RPBE on r2SCAN+rVV10 geometries predicts that one Hf atom on free-standing monolayer 1H-MoSe2 with one Se vacancy in the upper face (remark: the same calculation in r2SCAN+rVV10 missed its lab check; the highest hop lies on one face, not in the crossing) has an ETS (through-sheet penetration, free atom = 0) of -1.70 eV and an energy at the through-sheet saddle point with respect to an adatom on the defect-free sheet of -0.22 eV.
RPBE on r2SCAN+rVV10 geometries predicts that one Cr atom on free-standing graphene with a four-atom vacancy (one C plus its three nearest neighbours removed) whose 6 rim atoms each carry one H (remark: the same calculation in r2SCAN+rVV10 missed its lab check; a lower path may be missing; may not be converged) has an ETS (through-sheet penetration, free atom = 0) of -0.66 eV and an energy at the through-sheet saddle point with respect to an adatom on the defect-free sheet of -0.71 eV.
RPBE on r2SCAN+rVV10 geometries gives 1T-TiS₂ monolayer, free-standing, with adjacent upper-face and lower-face S vacancies at minimum separation and one W atom (remark: the same calculation in r2SCAN+rVV10 missed its lab check; the empty opening is metastable) an ETS (through-sheet penetration, free atom = 0) of -3.53 eV and an energy at the through-sheet saddle point with respect to an adatom on the defect-free sheet of 1.52 eV.
HSE06+rVV10 on r2SCAN+rVV10 geometries predicts that single Cr atom on freestanding pristine monolayer 1T-HfSe₂ (remark: the same calculation in r2SCAN+rVV10 missed its lab check; may not be converged) has an ETS (through-sheet penetration, free atom = 0) of 0.79 eV.
RPBE on r2SCAN+rVV10 geometries predicts that lone Hf atom on a substrate-free pristine GaS single layer (remark: the same calculation in r2SCAN+rVV10 missed its lab check; may not be converged; the highest hop lies on one face, not in the crossing) has an ETS (through-sheet penetration, free atom = 0) of -0.50 eV.
r2SCAN+rVV10 gives one S atom on free-standing pristine hexagonal bilayer SiO2 (remark: not checked against measurements; roughly relaxed, and needn't be a minimum or a saddle) an energy relative to the free atom (held at the neck of the widest channel) of 0.42 eV.
HSE06+rVV10 on r2SCAN+rVV10 geometries gives Ta adatom on a free-standing 1H-WS₂ monolayer with a nearest-neighbour S divacancy in the top layer (remark: the same calculation in r2SCAN+rVV10 missed its lab check; the highest hop lies on one face, not in the crossing) an ETS (through-sheet penetration, free atom = 0) of -2.14 eV and an energy at the through-sheet saddle point with respect to an adatom on the defect-free sheet of 0.03 eV.
HSE06+rVV10 on r2SCAN+rVV10 geometries predicts that single Sb atom on freestanding pristine monolayer 1T-PtSe₂ (remark: the same calculation in r2SCAN+rVV10 missed its lab check; may not be converged) has an ETS (through-sheet penetration, free atom = 0) of 1.03 eV.
HSE06+rVV10 on r2SCAN+rVV10 geometries gives 1T-PtSe₂ monolayer, free-standing, with adjacent upper-face and lower-face Se vacancies at minimum separation and one Cu atom (remark: the same calculation in r2SCAN+rVV10 missed its lab check; may not be converged) an ETS (through-sheet penetration, free atom = 0) of -2.65 eV and an energy at the through-sheet saddle point with respect to an adatom on the defect-free sheet of -0.93 eV.
HSE06+rVV10 on r2SCAN+rVV10 geometries gives one Ta atom on free-standing monolayer 1H-MoS2 with O in place of both S atoms of one column (remark: the same calculation in r2SCAN+rVV10 missed its lab check) an ETS (through-sheet penetration, free atom = 0) of -2.91 eV and an energy at the through-sheet saddle point with respect to an adatom on the defect-free sheet of 0.02 eV.
rev-vdW-DF2 on r2SCAN+rVV10 geometries gives one titanium atom on an unsupported hexagonal BN monolayer with a 21.8° tilt boundary of five- and seven-membered rings, with N-N bonds (remark: the same calculation in r2SCAN+rVV10 missed its lab check; a lower path may be missing; the highest hop lies on one face, not in the crossing) an ETS (through-sheet penetration, free atom = 0) of -0.25 eV and an energy at the through-sheet saddle point with respect to an adatom on the defect-free sheet of 0.67 eV.
RPBE on r2SCAN+rVV10 geometries gives one Ru atom on free-standing monolayer h-BN with a 21.8° tilt boundary of pentagons and heptagons, with N-N bonds (remark: the same calculation in r2SCAN+rVV10 missed its lab check; the highest hop lies on one face, not in the crossing) an ETS (through-sheet penetration, free atom = 0) of 0.56 eV and an energy at the through-sheet saddle point with respect to an adatom on the defect-free sheet of 0.91 eV.
r2SCAN+rVV10 gives an isolated Mo atom on suspended defect-free single-layer 2H-WSe₂, strained 2% biaxially in tension (remark: this method missed its lab check; the top is a crossing of two electronic states) an ETS (through-sheet penetration, free atom = 0) of 0.04 eV and a ΔETS for passing through the sheet (ref. bulk Mo) of 6.03 eV.
rev-vdW-DF2 on r2SCAN+rVV10 geometries predicts that one V atom on free-standing graphene with a four-atom hole (one C and its three neighbours) whose 6 rim atoms each carry one H (remark: the same calculation in r2SCAN+rVV10 missed its lab check; may not be converged) has an ETS (through-sheet penetration, free atom = 0) of -2.26 eV and an energy at the through-sheet saddle point with respect to an adatom on the defect-free sheet of -1.00 eV.
rev-vdW-DF2 on r2SCAN+rVV10 geometries predicts that single Rh atom on freestanding pristine monolayer 1T-PtS₂ (remark: the same calculation in r2SCAN+rVV10 missed its lab check; may not be converged) has an ETS (through-sheet penetration, free atom = 0) of -1.28 eV.
HSE06+rVV10 on r2SCAN+rVV10 geometries gives one Rh atom on free-standing monolayer 1H-MoSe2 with two Se vacancies, one in each face and as close as they can be (remark: the same calculation in r2SCAN+rVV10 missed its lab check; the saddle is unconfirmed) an ETS (through-sheet penetration, free atom = 0) of -2.89 eV and an energy at the through-sheet saddle point with respect to an adatom on the defect-free sheet of -0.47 eV.